DFT results

We ran B2GP-PLYP-D3(BJ)//ωB97X-D3(BJ) on e + SO2Br → O + SOBr+ + 2e (dissociative ionization, gas phase) (remark: not checked against measurements) and found that its thermochemical threshold at 0 K is 12.99 eV.
We ran DD-PBE0 on HSE06 geometries on a pair made of silicon replacing zinc and a zinc-site vacancy in ZnO (charge +1, spin 1/2, about C1 symmetry, nucleus: Zn with 4 O at 1.93 to 2.01 Å, 2.01 Å from the atom with the most spin) and found that its eQV_zz/h (⁶⁷Zn) is 16.8 MHz and its ∫(ρ↑ − ρ↓) dV over the atom's Voronoi cell is 0.008 electrons.
We ran B2GP-PLYP-D3(BJ)//ωB97X-D3(BJ) on gaseous MoMe3⁻ (quintet, anion of: trimethylmolybdenum) (remark: the triplet is spin-contaminated, so the true gap may differ much; a ground state's spin is unsure) and found that its electronic energy of the S = 1 state relative to the S = 2 state is 0.13 eV.
We ran PBE0-D3(BJ)/SMD//B3LYP-D4 on acidic Si–O hydrolysis (cluster: Si(OH)2F-OSiH3, model for: SiO2, etchant: aq. H3O⁺) (no further explicit waters, etchant at 1 mol/L, associative path) (remark: this method missed its lab check; with so few waters the separated reactants lie too high, so the etchant seems too reactive) and found that its Gibbs energy change ΔG for forming the prereaction complex from the separated reactants at 25 °C is -0.1 kJ/mol, its Gibbs free energy of the first transition state (Si-O bond formation and H transfer) relative to the separated reactants at 25 °C is 84.6 kJ/mol, its ΔG of the adduct intermediate with respect to the separate reactants at 25 °C is 55.4 kJ/mol, its G_rel(TS2) at 25 °C (Si–O bond rupture, isolated reactants = 0) is 81.5 kJ/mol and its G(product complex) − G(separated reactants) at 25 °C is 36.4 kJ/mol.
We ran r2SCAN on H diffusion along the (11-22)[1-100] symmetric tilt grain boundary in hcp Ru (remark: this method missed its lab check) and found that its hydrogen interstitial migration energy in the [1-100] direction is 0.62 eV and its hydrogen interstitial migration energy in the [11-2-3] direction is 0.45 eV.
When the aqueous cleavage of the Ge-H bond of GeH(GeH3)2-H (a cluster model of germanium) by HF2⁻ (3 further explicit waters, etchant at 1 mol/L, direct path with no adduct) is calculated with LC-ωPBE-D3(BJ)/SMD//B3LYP-D4 (remark: this method missed its lab check; ωB97M-V's barriers for Ge and SiGe are far above those from measured etch rates), the overall free-energy barrier ΔG‡ (25 °C, largest climb from the reactants or any earlier minimum) is 140.8 kJ/mol and the log10 of the Eyring rate constant per bond (s⁻¹) at 25 °C and 1 M etchant is -11.9.
We ran DD-PBE0 on HSE06 geometries on a pair made of boron replacing silicon and a hydrogen interstitial defect in α-quartz SiO2 (charge +1, spin 1/2, about C1 symmetry, nucleus: O with 1 B at 1.41 Å and 1 Si at 1.65 Å, 2.24 Å from the atom with the most spin) (remark: HSE06, which gave the structure, may spread the hole too far) and found that its ¹⁷O isotropic hyperfine coupling constant is -29.7 MHz, its ¹⁷O axial hyperfine parameter b with A∥ = a + 2b is -45.1 MHz, its ¹⁷O quadrupole coupling constant is 6.78 MHz and its ∫(ρ↑ − ρ↓) dV over the atom's Voronoi cell is 0.257 electrons.
We ran r2SCAN+rVV10 on a top Sr atom (originally bonded to 7 F) carrying 1 acac (the surface has 1 F fewer) on SrF2(111) surface (1.29 nm² surface cell) and found that its atoms-in-molecules (AIM) Bader charge of Sr is 1.73 e, its total Bader charge of the ligands is -0.86 e, its outward shift of the Sr atom is 0.09 angstrom, its shortest bond distance from the Sr atom to the surface is 2.43 angstrom and its number of unbroken bonds between the Sr atom and the surface is 6.
When the aqueous conversion of [Zn(NH2OH)2(H2O)4]²⁺ (octahedral, singlet, ligand bound by 1 O on N and 1 amine N, protonated at O on N and amine N) to [Zn(NH2OH)2(H2O)3]²⁺ (trigonal bipyramidal, singlet, ligand bound by 1 O on N and 1 amine N, protonated at O on N and amine N) (balanced by liquid water; ligand, in any protonation state: hydroxylamine) is calculated with ωB97M-V/SMD//B3LYP-D4 with no outer waters (remark: not checked against measurements; a structure keeps a stray imaginary mode), the ΔG° at 25 °C is 12.0 kJ/mol.
We ran RPBE + Boltzmann transport on B20 RhSi (remark: the same calculation in r2SCAN missed its lab check) and found that its EMFP at 295 K (ρλ product / phonon-limited resistivity) is 10.3 nm and its electronic mean free path at 295 K, weighted by contribution to the current is 14.5 nm.
We ran RPBE//rev-vdW-DF2 on the loss of one Cl atom from adsorbed MoCl5 to the Mo(110) surface, leaving MoCl4* and Cl*, at a silicon precoverage of 10.7 atoms per nm² (surface cell area 1.12 nm²) (remark: an adsorbed state may be short-lived; it may split as it lands; no saddle, as the path falls straight to the products) and found that its barrier along the proposed path, relative to the adsorbed reactant is 0.12 eV.
When the gas-phase dissociative electron attachment e⁻ + Et2S → CH3CH2SCH2CH2⁻ (as loosely held pieces) + H (parent molecule: diethyl sulfide) is calculated with CCSD(T)//ωB97X-D3(BJ) (remark: not checked against measurements), the thermochemical threshold at 0 K is 2.43 eV.
We ran r2SCAN+rVV10 on one H2 molecule in amorphous sp²-BN (energetically preferred site in one glass model, centered 2.88 Å from the nearest atom of the unperturbed network, closest approach H–N at 2.68 Å) (remark: not checked against measurements; the glass is a bond-switching model; for the intact gas, which may also react with the glass) and found that its solution energy E_sol (gas-phase reference, negative = bound) is -0.13 eV and its change in zero-point energy on dissolution is 0.09 eV.
We ran PBEsol on Hf on Al's site in θ-CuAl2 in I4/mcm (remark: not checked against measurements) and found that its relaxation volume is 4.6 Å^3, its rate of change of formation energy with (001) in-plane biaxial tensile strain is 10 meV/% and its slope of defect formation energy vs. axial tensile strain, uniaxial stress in the [100] direction is 3 meV/%.
When In in place of one Al atom 1.1 Å below the Al-terminated Al3Ti(110) surface is calculated with RPBE on rescaled rev-vdW-DF2 geometries (remark: the same calculation in rev-vdW-DF2 missed its lab check on pure metals), the formation energy of substitutional In at the Al site relative to InH3(g) − 3/2 H2(g) and Al(s) is -1.18 eV.
We ran CCSD(T)//ωB97X-D3(BJ) on dissociative electron ionisation of an isolated ReO3F molecule giving neutral ReO2F, O⁺ and 2 outgoing electrons (remark: not checked against measurements; some of this molecule's thresholds have a large triples correction) and found that its thermochemical threshold at 0 K is 19.36 eV.
We ran RPBE//rev-vdW-DF2 on the decomposition of chemisorbed or physisorbed CH3CH(CH3)NC(CH3)N to surface-bound CH3C(CH3)NC(CH3)N and H on Co/Si-terminated CoSi(100) and found that its forward activation barrier from the adsorbed reactant is 0.54 eV.
We ran r2SCAN molecular dynamics on the recoil ejection of Cu from the surface of bare Cu(100) slab (1.01 nm² cell at 0 K, one run after an energy transfer of 5.133 eV knocks the outermost Cu outward along the normal, initially 8 Cu–Cu bonds to the surface) (remark: may be off, as the trajectory didn't conserve energy well) and found that its magnetisation integrated within the Cu's atomic spheres at t = 139.58 fs is 0.24 μB and its magnetisation integrated within the Cu's atomic spheres at t = 175.45 fs is 0.28 μB.
When the gas-phase dissociation Zr(CF3)(OMe)3 → Zr(OMe)3 + CF3 is calculated with B2GP-PLYP-D3(BJ)//ωB97X-D3(BJ) (remark: not checked against measurements), the BDE(0 K) is 3.25 eV.
When the reactant-complex minimum on the gas-phase potential energy surface for the silylation RuF5 + Si2H6 → Ru(SiH3)F4 + SiH3F (quartet state) is calculated with ωB97X-D3(BJ), the S − S(separated reactants) at 298 K and 1 bar is -151.8 J/(mol K), the additional inter-reactant Ru–H bond distance is 1.81 angstrom, the Ru-H MBO (additional reactant–reactant bond) is 0.37, the Hirshfeld fragment charge (first reactant) is -0.19 e and the net spin population on the first reactant fragment is 3.01.
We ran r2SCAN+rVV10 on Hf(NEt2)4 adsorbed on amorphous Si3N4 with 4.3 NH2 and 4.3 NH per nm² (molecular adsorption, coverage 0.43 nm⁻²) (remark: one small patch, and a learned potential made the glass; the surface is metastable, as it has a lower form) and found that its shortest nonbonded Hf···H distance between adsorbate Hf and surface H is 2.90 angstrom, its largest adsorption-induced change in Hf-N bond length is 0.014 angstrom and its largest adsorption-induced change in C-H bond length is 0.010 angstrom.
When HNEt2 adsorbed on hydroxylated anatase TiO2(001), with 4.7 terminal OH per nm² (molecular adsorption, coverage 0.78 nm⁻²) is calculated with r2SCAN+rVV10 (remark: the real surface's reconstruction is left out; at best metastable, as a reacted form is lower in r2SCAN+rVV10), the q_ads (Bader, net) is 0.15 e and the vacuum-level change caused by the adsorbate is -0.65 eV.
When an O atom (bonded to 2 In, 1 Ga and 1 Zn; 2.78 Å from the defect) at interstitial H (charge +1; as a hydroxyl; nearest metals Ga at 2.6 Å, In at 2.6 Å, Zn at 2.6 Å, Zn at 2.9 Å and Ga at 3.2 Å) in amorphous InGaZnO4 (a-InGaZnO4) is calculated with r2SCAN (remark: such values missed their lab check; a learned potential made the glass; includes a lasting rearrangement of the glass), the nuclear quadrupole coupling constant C_Q of ¹⁷O is -0.71 MHz and the η (EFG) is 0.22.
When an isolated neutral Se–Sr atom pair (μ < 0 if Sr is δ−, lowest-energy electronic solution found) is calculated with scalar-relativistic r2SCAN, the μ at 0.7 Å separation is 2.30 D, the μ at 0.8 Å separation is 2.44 D, the μ at 0.9 Å separation is 2.49 D, the μ at 1 Å separation is 2.48 D, the μ at 1.1 Å separation is 0.34 D and the μ at 1.2 Å separation is 0.71 D.